{"formula": "TaAuAl", "sg": "I4mm", "xc": "r2SCAN", "average Bader volume of Ta [Å3]": 18.0, "average Bader volume of Au [Å3]": 22.2, "average Bader volume of Al [Å3]": 9.2}
{"formula": "ErOsB2", "sg": "Pnma", "xc": "r2SCAN", "average Bader volume of Er [Å3]": 13.3, "average Bader volume of Os [Å3]": 18.0, "average Bader volume of B [Å3]": 8.7}